With rev-vdW-DF2, we obtain for a free-standing 2D crystal of BaSbSe2F in P21/c (2 layers) a conduction band minimum below the vacuum level of 4.45 eV.
With DFT (LDA), we obtain for the (110) surface of cubic K2GeF6 (11.6 Å film) a conduction band minimum below the vacuum level of 2.57 eV.
Calculations on the (001) surface of CaTiF6 in Fm-3m (4.1 Å film) with DFT-PBEsol yield a conduction band minimum below the vacuum level of 4.37 eV.
With DFT (LDA), we obtain for the (100) surface of ordered Ga0.4Al0.6Sb in I-4m2 (4.3 Å film) a conduction band minimum below the vacuum level of 3.96 eV.
With DFT-r2SCAN, we obtain for a neutral Sc-on-Bi antisite in a sheet of ScBiTe3 (35-atom cell) (remark: doubtful) a conduction band minimum below the vacuum level of 4.63 eV.
Calculations on the (110) surface of GaTaO4 in Pnc2 (8.5 Å film) with LAK yield a conduction band minimum below the vacuum level of 4.63 eV.
With HSE12, we obtain for a free-standing 2D crystal of ordered Sn0.5Ge0.5Se2 in C2/c (2 layers) a conduction band minimum below the vacuum level of 5.31 eV.
With DFT-PBEsol, we obtain for the (100) surface of Al2O3 in Cmc21 (19.4 Å film) a conduction band minimum below the vacuum level of 6.79 eV. As measured, Al2O3 (phase not stated) has an electron affinity of 1.35 eV.
With mBEEF, we obtain for the (100) surface of Ag2GeS3 in Imm2 (7.6 Å film) a conduction band minimum below the vacuum level of 4.34 eV.
Calculations on the (010) surface of BaCa3Ge2 in Pmc21 (9.0 Å film) with DFT-HSE06 yield a conduction band minimum below the vacuum level of 2.41 eV.
Calculations on the (001) surface of In2HfO5 in Cmcm (16.1 Å film) with HISS+SOC yield a conduction band minimum below the vacuum level of 2.93 eV.
Calculations on a sheet of HMnCl3 in P-1 (1 layer) with DFT-r2SCAN (remark: not the ground state) yield a conduction band minimum below the vacuum level of 3.57 eV.
With DFT-r2SCAN, we obtain for the (11-20) surface of MgZn3SSe3 in P3m1 (6.0 Å film) a conduction band minimum below the vacuum level of 3.23 eV.
With r2SCAN+SOC, we obtain for the (100) surface of Cs2HfCl4Br2 in C2/m (6.4 Å film) a conduction band minimum below the vacuum level of 2.13 eV.
With DFT-HSE06, we obtain for the (11-20) surface of delafossite CuAlO2 in R-3m (7.1 Å film) a conduction band minimum below the vacuum level of 2.36 eV.
Calculations on a neutral S-on-Se antisite (next to 2 Hf and 1 Zr) in a sheet of Hf2ZrS2Se4 (27-atom cell) with rVV10 yield a conduction band minimum below the vacuum level of 5.13 eV.
With HSEsol, we obtain for the (110) surface of BeTlCl3 in C2/m (13.5 Å film) a conduction band minimum below the vacuum level of 2.33 eV.
With vdW-DF-C09, we obtain for the (101) surface of LaTaO4 in I41/a (14.6 Å film) a conduction band minimum below the vacuum level of 0.89 eV.
With DFT-HSE06, we obtain for the (110) surface of InSnI3 in C2/m (12.9 Å film) a conduction band minimum below the vacuum level of 3.47 eV.
With HISS, we obtain for the (100) surface of Hg2SnSiAs4 in I-4 (6.0 Å film) a conduction band minimum below the vacuum level of 3.80 eV.
With MS-PBEl, we obtain for a free-standing 2D crystal of InBiS in C2/m (5 layers) a conduction band minimum below the vacuum level of 3.86 eV.
With DFT-r2SCAN, we obtain for the (010) surface of RbCl2F in Cm (6.9 Å film) a conduction band minimum below the vacuum level of 3.46 eV.
With DFT-HSE06, we obtain for the (11-20) surface of Al2B2P3Sb in R3m (9.1 Å film) a conduction band minimum below the vacuum level of 4.42 eV.
With DFT-PBEsol, we obtain for the (010) surface of TbTaO4 in C2/c (10.9 Å film) a conduction band minimum below the vacuum level of 5.11 eV.